Crystal & Symmetry & System & Theory & Workfunction [eV] \\
\hline
tetragonal intermetallic LaRhIn5 (101) & P4/mmm, #123 & In termination above In and RhIn & r²SCAN & 4.1 \\
zincblende SnGe (100) & - & Sn termination above Ge & r²SCAN & 4.4 \\
Ca2FeReO6 & P21/c & (001) surface, ending in Ca2O2 over 2 O & r²SCAN & 2.4 \\
MgZr2C & P63/mmc & (10-11) surface, ending in Zr over C & r²SCAN & 3.5 \\
cubic Ti4ON3 (100) & Pm-3m, #221 & Ti2ON termination above Ti2N2 & r²SCAN & 2.5 \\
PdAl2 & Fm-3m & (100) surface, ending in Pd over 2 Al & r²SCAN & 4.0 \\
tetragonal CaFe2Si2 (calcium iron silicide) & I4/mmm, #139 & (001) slab, a half layer of Ca termination above Si & r²SCAN & 2.2 \\
orthorhombic Sc3CuS (scandium copper sulfide) & Cmcm, #63 & (001) slab, a half layer of Sc termination above ScCu & r²SCAN & 3.4 \\